Simulation summary

formula; symmetry; case; functional; remark; ionization energy [eV]
RhTeBr; -; O substituting for Br in a sheet, 1 in 12; HISS; -; 6.55
ZrPS; P4/nmm, No. 129; (100) slab, t_film = 7.1 Å; PBEsol; -; 4.96
GaAl2As2Sb; Imm2; (010) surface, 6.2 Å film; LDA; -; 4.84
GeSi₃; Pmmn, No. 59; (001) slab, d_slab = 5.5 Å, hydrogen termination; HSE12; -; 5.89
zircon-type ScVO₄; I4₁/amd, No. 141; (110) slab, t_film = 4.8 Å; PBEsol; -; 7.79
cation-ordered orthorhombic ZnTiN₂; -; (010) slab, t_film = 6.5 Å; LDA; -; 4.69
Na₂HgSnSe₄; I-4, No. 82; (100) slab, t_film = 6.7 Å; AM05; -; 5.69
HfSiC₂; Pmc2₁, No. 26; (010) slab, t_film = 6.2 Å; revTPSS; -; 3.96
Hg₃S₂Se; P3m1, No. 156; (11-20) slab, t_film = 6.3 Å; WC; -; 5.33
HNiOCl; R3m; (010) surface, 9.7 Å film; PBEsol; -; 6.02
Sb6Se4Te5; C2/m; sheet, 2 layers; r2SCAN+D3(BJ); -; 4.88
Mg₂ZnO₃; Cmmm, No. 65; (010) slab, t_film = 12.7 Å; WC; -; 4.49
Pb₂SSe; I4₁/amd, No. 141; (001) slab, t_film = 9.0 Å; HSEsol; -; 4.72
K₃OBr; P4/mbm, No. 127; (100) slab, t_film = 10.9 Å; HSE06; -; 2.30
MnTeMoO₆; -; S atom occupying an O lattice site (S_O) (3-fold site) in a sheet, 1 out of 24; HSE03; "not the ground state; doubtful"; 6.63
HgZnTe₂; I-42d, No. 122; (110) slab, t_film = 13.4 Å; r2SCAN+rVV10; -; 5.24